Simulation summary

the gas-phase dissociative ionization e⁻ + Si(NMe2)(OH) → Si(OH)⁺ + NMe2 + 2 e⁻ was studied in r2SCAN-D4//ωB97X-D3(BJ) (remark: not checked against measurements), where its thermodynamic threshold (T = 0 K) equals 10.59 eV.

Within PBE0-D3(BJ)//ωB97X-D3(BJ), the gas-phase dissociative ionization e⁻ + GaCl(OiPr) → GaCl + OiPr⁺ (rearranged) + 2 e⁻ (remark: not checked against measurements) is found to have a thermodynamic threshold (T = 0 K) of 7.15 eV.

gas-phase negative ion formation via e⁻ + FCO → CF + O⁻ was studied in PBE0-D3(BJ)//ωB97X-D3(BJ) (remark: not checked against measurements), where its thermodynamic threshold (T = 0 K) equals 5.61 eV.

Within ωB97M-V//ωB97X-D3(BJ), the gas-phase dissociative ionization e⁻ + PhCOOH → C7H5O2 (SMILES [O]C(=O)c1ccccc1) + H⁺ + 2 e⁻ (parent molecule: benzoic acid) is found to have a thermodynamic threshold (T = 0 K) of 18.14 eV.

the GeCl⁺ + F + 2e⁻ channel in electron ionization of gaseous GeFCl was studied in r2SCAN-D4//ωB97X-D3(BJ) (remark: not checked against measurements), where its thermodynamic threshold (T = 0 K) equals 12.92 eV.

the gas-phase ion-pair formation e⁻ + Si(GeH3)F3 → Si(GeH3)F2⁺ + F⁻ + e⁻ was studied in ωB97M-V//ωB97X-D3(BJ) (remark: not checked against measurements), where its thermodynamic threshold (T = 0 K) equals 10.77 eV.

Within B2GP-PLYP-D3(BJ)//ωB97X-D3(BJ), the gas-phase dissociative ionization e⁻ + GaCl(OH)2 → Ga(OH)2 + Cl⁺ + 2 e⁻ (remark: not checked against measurements) is found to have a thermodynamic threshold (T = 0 K) of 17.14 eV.

the gas-phase dissociative electron attachment e⁻ + AlMe(OSiH3) → Al(OSiH3) + CH3⁻ was studied in CCSD(T)//ωB97X-D3(BJ) (remark: not checked against measurements), where its thermodynamic threshold (T = 0 K) equals 1.28 eV.

Within PBE0-D3(BJ)//ωB97X-D3(BJ), gas-phase negative ion formation via e⁻ + Sn(O)H → SnH⁻ + O (remark: not checked against measurements) is found to have a thermodynamic threshold (T = 0 K) of 2.35 eV.

the gas-phase dissociative ionization e⁻ + InH3(NHMe2) → InH2(NHMe2) + H⁺ + 2 e⁻ was studied in r2SCAN-D4//ωB97X-D3(BJ) (remark: not checked against measurements), where its thermodynamic threshold (T = 0 K) equals 16.67 eV.

the gas-phase dissociative ionization e⁻ + RhCp(chd) → RhCp⁺ + chd + 2 e⁻ (chd: 1,3-cyclohexadiene) was studied in B2GP-PLYP-D3(BJ)//ωB97X-D3(BJ) (remark: not checked against measurements), where its thermodynamic threshold (T = 0 K) equals 10.31 eV.

gas-phase negative ion formation via e⁻ + MoBr(CO)2 → Mo(CO)2⁻ + Br was studied in r2SCAN-D4//ωB97X-D3(BJ) (remark: not checked against measurements; a ground state's spin is unsure), where its thermodynamic threshold (T = 0 K) equals 2.36 eV.

Within CCSD(T)//ωB97X-D3(BJ), gas-phase negative ion formation via e⁻ + VO2Cl → VO2⁻ + Cl (remark: not checked against measurements; some of this molecule's thresholds have a large triples correction) is found to have a thermodynamic threshold (T = 0 K) of 2.62 eV.

Within r2SCAN-D4//ωB97X-D3(BJ), the gas-phase dissociative ionization e⁻ + GaMe2(NHMe) → GaMe(NHMe)⁺ + CH3 + 2 e⁻ (remark: not checked against measurements) is found to have a thermodynamic threshold (T = 0 K) of 9.29 eV.

Within B2GP-PLYP-D3(BJ)//ωB97X-D3(BJ), the gas-phase dissociative ionization e⁻ + Mo(iPrCp)H2 → MoH2 + iPrCp⁺ (rearranged) + 2 e⁻ (remark: not checked against measurements) is found to have a thermodynamic threshold (T = 0 K) of 10.68 eV.

dissociative ionization of gaseous SiFClBrI into SiFClI + Br⁺ + 2 e⁻ by electron impact was studied in r2SCAN-D4//ωB97X-D3(BJ) (remark: not checked against measurements), where its thermodynamic threshold (T = 0 K) equals 15.63 eV.

Within B2GP-PLYP-D3(BJ)//ωB97X-D3(BJ), the gas-phase dissociative ionization e⁻ + AlCl(OEt) → AlCl⁺ + OEt + 2 e⁻ (remark: not checked against measurements; a structure keeps a stray imaginary mode) is found to have a thermodynamic threshold (T = 0 K) of 12.01 eV.

the gas-phase dissociative electron attachment e⁻ + GaCpMe2 → GaCpMe + CH3⁻ was studied in ωB97M-V//ωB97X-D3(BJ) (remark: not checked against measurements), where its thermodynamic threshold (T = 0 K) equals 3.06 eV.

Within r2SCAN-D4//ωB97X-D3(BJ), the SH⁺ + P + 2e⁻ fragmentation channel of gas-phase P(SH) under electron ionization (remark: not checked against measurements; a ground state's spin is unsure) is found to have a thermodynamic threshold (T = 0 K) of 13.22 eV.

the InBrI⁺ + Br + 2e⁻ channel in electron ionization of gaseous InBr2I was studied in ωB97M-V//ωB97X-D3(BJ) (remark: not checked against measurements), where its thermodynamic threshold (T = 0 K) equals 10.67 eV.

Within PBE0-D3(BJ)//ωB97X-D3(BJ), the gas-phase dissociative ionization e⁻ + AuCl3 → AuCl2⁺ + Cl + 2 e⁻ (remark: not checked against measurements; a ground state's spin is unsure) is found to have a thermodynamic threshold (T = 0 K) of 11.97 eV.

Within B2GP-PLYP-D3(BJ)//ωB97X-D3(BJ), the gas-phase dissociative ionization e⁻ + Y(EtCp)2 → Y(EtCp) + EtCp⁺ + 2 e⁻ (remark: not checked against measurements; a ground state's spin is unsure) is found to have a thermodynamic threshold (T = 0 K) of 12.03 eV.

the gas-phase dissociative ionization e⁻ + AlMe2(dmp) → AlMe2 + dmp⁺ (rearranged) + 2 e⁻ (dmp: 3-dimethylaminopropyl) was studied in r2SCAN-D4//ωB97X-D3(BJ) (remark: not checked against measurements), where its thermodynamic threshold (T = 0 K) equals 9.21 eV.

the gas-phase dissociative ionization e⁻ + WO → W⁺ + O + 2 e⁻ was studied in B2GP-PLYP-D3(BJ)//ωB97X-D3(BJ) (remark: not checked against measurements; includes a large, rough spin-orbit shift; a ground state's spin is unsure), where its thermodynamic threshold (T = 0 K) equals 15.16 eV.

the gas-phase dissociative ionization e⁻ + GeH2(SMe2) → GeH(SMe2) + H⁺ + 2 e⁻ was studied in PBE0-D3(BJ)//ωB97X-D3(BJ) (remark: not checked against measurements), where its thermodynamic threshold (T = 0 K) equals 16.49 eV.

Within B2GP-PLYP-D3(BJ)//ωB97X-D3(BJ), the gas-phase dissociative ionization e⁻ + InH2(OSiMe3) → InH2 + OSiMe3⁺ (rearranged) + 2 e⁻ (remark: not checked against measurements) is found to have a thermodynamic threshold (T = 0 K) of 10.14 eV.

BBr3⁻ formation by DEA to BBr3(py) with loss of pyridine in the gas phase (py: pyridine) was studied in ωB97M-V//ωB97X-D3(BJ) (remark: not checked against measurements), where its thermodynamic threshold (T = 0 K) equals 0.45 eV.

the gas-phase ion-pair formation e⁻ + IrHCl3 → IrHCl2⁺ + Cl⁻ + e⁻ was studied in r2SCAN-D4//ωB97X-D3(BJ) (remark: not checked against measurements), where its thermodynamic threshold (T = 0 K) equals 8.44 eV.

Within PBE0-D3(BJ)//ωB97X-D3(BJ), the gas-phase DEA channel SeO2(OH) + e⁻ → SeO2 + OH⁻ (remark: not checked against measurements) is found to have a thermodynamic threshold (T = 0 K) of -0.40 eV.

Within B2GP-PLYP-D3(BJ)//ωB97X-D3(BJ), gas-phase negative ion formation via e⁻ + SiH2FCl → SiHFCl⁻ + H (remark: not checked against measurements) is found to have a thermodynamic threshold (T = 0 K) of 1.94 eV.

Within CCSD(T)//ωB97X-D3(BJ), the gas-phase ion-pair formation e⁻ + SnH → Sn⁺ + H⁻ + e⁻ (remark: not checked against measurements) is found to have a thermodynamic threshold (T = 0 K) of 8.93 eV.

the gas-phase dissociative ionization e⁻ + GeH3(OtBu) → GeH3⁺ + OtBu + 2 e⁻ was studied in B2GP-PLYP-D3(BJ)//ωB97X-D3(BJ) (remark: not checked against measurements), where its thermodynamic threshold (T = 0 K) equals 11.72 eV.